Computed values

Calculations on the (201) surface of Pd4Cu3 [C2/m] with r²SCAN yield a surface energy per unit area of 1.60 J m-2.